Calculations on a pair made of In incorporated on the Ga sublattice and F incorporated on the N sublattice in wurtzite GaN (in the q = 0 charge state) with r²SCAN (remark: such values missed their lab check, which had only other elements) yield an initial-state Ga 2p binding-energy shift from the perfect crystal (one atom 2.1 Å from the defect's centre) of 0.25 eV, an initial-state Ga 2p binding-energy shift from the perfect crystal (one atom 2.2 Å from the defect's centre) of 0.67 eV, an initial-state Ga 2p binding-energy shift from the perfect crystal (one atom 2.3 Å from the defect's centre) of 0.57 eV, an initial-state Ga 2p binding-energy shift from the perfect crystal (one atom 3.3 Å from the defect's centre) of -0.05 eV and an initial-state Ga 2p binding-energy shift from the perfect crystal (mean over 3 atoms 3.9 Å from the defect's centre) of 0.06 eV.
With r²SCAN, we obtain for a pair made of a vacancy on the In sublattice and S incorporated on the As sublattice in CuAu-type In0.5Ga0.5As (ordered model with indium and gallium on alternate (001) planes (actual alloy mostly disordered), defect charge -2) (remark: such values missed their lab check, which had only other elements; one k-point can split like atoms by about 0.3 eV) an initial-state Ga 2p binding-energy shift from the perfect crystal (mean over 2 atoms 3.1 Å from the defect's centre) of -0.09 eV, an initial-state In 3d binding-energy shift from the perfect crystal (one atom 3.1 Å from the defect's centre) of 0.01 eV, an initial-state Ga 2p binding-energy shift from the perfect crystal (mean over 2 atoms 4.2 Å from the defect's centre) of -0.55 eV, an initial-state In 3d binding-energy shift from the perfect crystal (mean over 2 atoms 4.2 Å from the defect's centre) of -0.51 eV, an initial-state Ga 2p binding-energy shift from the perfect crystal (one atom 4.3 Å from the defect's centre) of -0.56 eV and an initial-state Ga 2p binding-energy shift from the perfect crystal (one atom 4.4 Å from the defect's centre) of -0.58 eV.
With r²SCAN, we obtain for a pair made of a Ga interstitial and Ca incorporated on the Ga sublattice in monoclinic Ga2O3 (net charge +2, at one Ga lattice position having 4 O atoms 1.84 to 1.87 Å away and another having 6 O atoms 1.94 to 2.07 Å away) (remark: such values missed their lab check, which had only other elements) an initial-state Ga 2p binding-energy shift from the perfect crystal (one atom 1.1 Å from the defect's centre) of 1.40 eV, an initial-state Ga 2p binding-energy shift from the perfect crystal (one atom 2.0 Å from the defect's centre) of 1.20 eV and an initial-state Ga 2p binding-energy shift from the perfect crystal (one atom 4.2 Å from the defect's centre) of 1.20 eV.